| Crystal | Symmetry | Functional | Result |
|---|---|---|---|
| C8H2O4Br4 | C2/m | r2SCAN+rVV10 shifted to the HSE06 gap | refractive index at long wavelengths 1.81; electronic permittivity 3.27; refractive index at 589 nm 1.86; birefringence at long wavelengths 0.310; birefringence at 589 nm 0.358; Abbe number 22 |
| Mg5RuZn6 | Cmmm | DFT-r2SCAN | width of hyperbolic range 0.00 eV; mean interband ε2 from 800 to 2500 nm 46 |